DFT-PBEsol gives Zn6Pd3Ta2Zr (space group Imm2, No. 44) a volume of 15.1 Å³ per atom.